Q: What does DFT (r2SCAN) give for orthorhombic Ag1 Ca3 Pt2 (space group Cmmm, orthorhombic)?
A: The resistivity × MFP, worst axis is 21.7 ×10⁻¹⁶ Ω m².

Task: estimate the r2SCAN+rVV10 result for tetragonal Na1 Rb1 Se1 (space group P4/nmm, tetragonal).
Answer: ∂Eg/∂p 147 meV/GPa, theoretical derivative of the band gap with respect to ln V -3.35 eV, theoretical V(∂Eg^dir/∂V) -3.65 eV and bulk modulus of elasticity 22.8 GPa

Task: estimate the r2SCAN with spin–orbit coupling result for orthorhombic Ag1 Cs1 La2 Se4 (space group Cmcm, orthorhombic).
Answer: valence-band spin splitting 0.00 meV, valence-band spin-splitting strength αv 0.00 eV Å, CB spin splitting 0.00 meV and coefficient α of the linear-in-k spin splitting in the conduction band 0.00 eV Å

Q: What does DFT (r2SCAN) give for tetragonal In1 Zr1 (space group I41/amd, tetragonal)?
A: The electric field gradient Vzz at Zr is -5.75 ×10²¹ V/m², the (Vxx − Vyy)/Vzz at the Zr site is 0.00, the magnitude of e²qQ/h at the Zr site is 24.5 MHz, the highest nuclear quadrupole resonance frequency of zirconium is 7.34 MHz, the electric field gradient Vzz at In is 13.6 ×10²¹ V/m² and the (Vxx − Vyy)/Vzz at the In site is 0.00.